DFT results

Calculations on the point defect Sb(Te) in WMo₃Se₆Te₂ (Pmm2, #25) (1 in 4) with r²SCAN+D3(BJ) yield an energy of substitution of 1.35 eV.
With DFT (PBEsol), we obtain for the point defect F(O) (site 2 of 2) in NaFeO₂ (Pc, #7) (1 in 16) an energy of substitution of -0.18 eV.
Calculations on the point defect Ta(Hf) in Hf₂NbC₃ (P-3m1, #164) (1 in 8) with vdW-DF-cx (remark: doubtful: it includes the strain energy of another functional's geometry) yield an energy of substitution of 0.57 eV.
With DFT (PBEsol), we obtain for the point defect Ag(Mg) in Mg₂C₃ (C2/m, #12) (1 in 24) (remark: doubtful) an energy of substitution of 2.76 eV.
Calculations on Cu substituting for Al in MoSi2-type Au2Al (I4/mmm) (1 in 9) with SevenNet-0 (machine-learned potential) yield an energy of substitution of 0.54 eV.
Calculations on the point defect Zn(Fe) in HfFeAl₅ (P4/mmm, #123) (1 in 4) with DFT (r2SCAN) yield an energy of substitution of 1.14 eV.
Calculations on the point defect Cd(Al) in CrCuAl (P4/nmm, #129) (1 in 8) with DFT (PBEsol) yield an energy of substitution of 1.50 eV.
With hybrid DFT (HSE06), we obtain for the point defect Al(Ge) (next to 4 Co, 1 Pd and 4 Pt) in PdPtCo₂Ge₂ (P4mm, #99) (1 in 8) (remark: doubtful: it includes the strain energy of another functional's geometry) an energy of substitution of -1.67 eV.
Calculations on the point defect Ni(Pt) in pyrite PtP₂ (1 in 8) with MACE-MPA-0 (machine-learned potential) yield an energy of substitution of 1.42 eV.
With DFT (r2SCAN), we obtain for the point defect Li(Sn) in Ag₂SnTiS₄ (Pmn2₁, #31) (1 in 4) an energy of substitution of -1.44 eV.
With DFT (PBEsol), we obtain for the point defect Ti(Cr) in beta-Cr₂N (1 in 18) an energy of substitution of -1.47 eV.
With PET-MAD-S 1.6 (machine-learned potential), we obtain for the point defect Br(Se) (site 6 of 8) in a sheet of HfPt₄S₂Se₈ (1 in 16) (remark: doubtful: the cells may differ in a second way, such as a distortion that only some of them made, so their differences needn't come from the stated change) an energy of substitution of 0.16 eV.
With DFT (r2SCAN), we obtain for the point defect Cu(Co) in BaGd₂CoO₅ (Immm, #71) (1 in 4) (remark: doubtful) an energy of substitution of 0.69 eV.
With HSE06+D3(BJ), we obtain for the point defect Hf(Ta) in 1T-TaS₂ (1 in 9) an energy of substitution of -1.52 eV.
With DFT (r2SCAN), we obtain for the point defect Au(Pt) (site 2 of 2) in Pt₂Cu₄Al₉ (R3, #146) (1 in 4) an energy of substitution of 2.05 eV.
Calculations on the point defect Pb(Sc) in wolframite-type ScTaO₄ (1 in 4) with MS1 (remark: doubtful: it includes the strain energy of another functional's geometry) yield an energy of substitution of 8.12 eV.